Computed values

Calculations on hexagonal Bi2CuZr6 (P-62m) (r2SCAN-optimized geometry) with r2SCAN + SOC + Boltzmann transport with a constant relaxation time (remark: the same calculation in r2SCAN missed its lab check on Hall coefficients for a constant mean free path; so anisotropic that a polycrystal's value can lie far from the mean) yield an ordinary low-field Hall coefficient RH for B ∥ a at 295 K (negative for electrons) of 0.945 ×10⁻¹⁰ m³/C, an ordinary part of the weak-field Hall coefficient at 295 K for H//c (RH < 0 if electron-like) of 30.7 ×10⁻¹⁰ m³/C and an ordinary Hall effect (OHE) coefficient averaged over orientations at 295 K (weak field, negative for electrons) of 10.9 ×10⁻¹⁰ m³/C. Calculations on rhombohedral Zr3O (R-3c) (r2SCAN-optimized geometry) with HSE06 + Boltzmann transport with a constant mean free path (remark: the same calculation in r2SCAN missed its lab check; a component's sign depends on the scattering that is assumed; so anisotropic that a polycrystal's value can lie far from the mean) yield an ordinary low-field Hall coefficient RH for B ∥ a at 295 K (negative for electrons) of -7.05 ×10⁻¹⁰ m³/C, an ordinary part of the weak-field Hall coefficient at 295 K for H//c (RH < 0 if electron-like) of -14.7 ×10⁻¹⁰ m³/C and an ordinary Hall effect (OHE) coefficient averaged over orientations at 295 K (weak field, negative for electrons) of -9.59 ×10⁻¹⁰ m³/C. Calculations on rock-salt YBi (Fm-3m) (r2SCAN structure) with r2SCAN + SOC + Boltzmann transport with a constant mean free path (remark: the same calculation in r2SCAN missed its lab check; without dispersion, so weakly bound layers or chains may lie too far apart; the mean Hall coefficient's sign depends on the scattering that is assumed) yield an ordinary Hall coefficient for ωcτ ≪ 1 at 295 K (RH < 0 for electrons) of -13.5 ×10⁻¹⁰ m³/C. With r2SCAN + SOC + Boltzmann transport with a constant relaxation time, we obtain for LaAlSi2 (P-3m1) (r2SCAN structure) (remark: the same calculation in r2SCAN missed its lab check on Hall coefficients for a constant mean free path; so anisotropic that a polycrystal's value can lie far from the mean) an ordinary low-field Hall coefficient RH for B ∥ a at 295 K (negative for electrons) of -1.20 ×10⁻¹⁰ m³/C, an ordinary part of the weak-field Hall coefficient at 295 K for H//c (RH < 0 if electron-like) of -5.86 ×10⁻¹⁰ m³/C and an ordinary Hall effect (OHE) coefficient averaged over orientations at 295 K (weak field, negative for electrons) of -2.75 ×10⁻¹⁰ m³/C. With r2SCAN + Boltzmann transport with a constant mean free path, we obtain for orthorhombic PdCa3 (Pnma) (geometry optimized at the r²SCAN level, axis convention c < a < b) (remark: this method missed its lab check; the mean Hall coefficient's sign depends on the scattering that is assumed; the bands' parts of the mean Hall coefficient nearly cancel, so unequal scattering could change even its sign) an ordinary low-field Hall coefficient RH for B ∥ a at 295 K (negative for electrons) of 1.66 ×10⁻¹⁰ m³/C, an ordinary Hall coefficient R0 at 295 K in a weak field parallel to b (negative for electron-like carriers) of 1.16 ×10⁻¹⁰ m³/C, an ordinary part of the weak-field Hall coefficient at 295 K for H//c (RH < 0 if electron-like) of 6.21 ×10⁻¹⁰ m³/C and an ordinary Hall effect (OHE) coefficient averaged over orientations at 295 K (weak field, negative for electrons) of 3.01 ×10⁻¹⁰ m³/C. With r2SCAN + Boltzmann transport with a constant relaxation time, we obtain for Zr2PdSb3 (P-4m2) (r2SCAN structure) (remark: this method missed its lab check on Hall coefficients for a constant mean free path; a component's sign depends on the scattering that is assumed; so anisotropic that a polycrystal's value can lie far from the mean) an ordinary low-field Hall coefficient RH for B ∥ a at 295 K (negative for electrons) of 7.05 ×10⁻¹⁰ m³/C, an ordinary part of the weak-field Hall coefficient at 295 K for H//c (RH < 0 if electron-like) of -0.360 ×10⁻¹⁰ m³/C and an ordinary Hall effect (OHE) coefficient averaged over orientations at 295 K (weak field, negative for electrons) of 4.58 ×10⁻¹⁰ m³/C. Calculations on orthorhombic AlYGe (Cmcm) (r²SCAN geometry, a < c < b setting) with r2SCAN + Boltzmann transport with a constant relaxation time (remark: this method missed its lab check on Hall coefficients for a constant mean free path; a component's sign depends on the scattering that is assumed; so anisotropic that a polycrystal's value can lie far from the mean) yield an ordinary low-field Hall coefficient RH for B ∥ a at 295 K (negative for electrons) of -0.919 ×10⁻¹⁰ m³/C, an ordinary Hall coefficient R0 at 295 K in a weak field parallel to b (negative for electron-like carriers) of -3.72 ×10⁻¹⁰ m³/C, an ordinary part of the weak-field Hall coefficient at 295 K for H//c (RH < 0 if electron-like) of 7.45 ×10⁻¹⁰ m³/C and an ordinary Hall effect (OHE) coefficient averaged over orientations at 295 K (weak field, negative for electrons) of 0.939 ×10⁻¹⁰ m³/C. With r2SCAN + SOC + Boltzmann transport with a constant mean free path, we obtain for LaNiBN (P4/nmm) (r2SCAN structure) (remark: the same calculation in r2SCAN missed its lab check) an ordinary low-field Hall coefficient RH for B ∥ a at 295 K (negative for electrons) of -3.08 ×10⁻¹⁰ m³/C, an ordinary part of the weak-field Hall coefficient at 295 K for H//c (RH < 0 if electron-like) of -0.089 ×10⁻¹⁰ m³/C and an ordinary Hall effect (OHE) coefficient averaged over orientations at 295 K (weak field, negative for electrons) of -2.08 ×10⁻¹⁰ m³/C.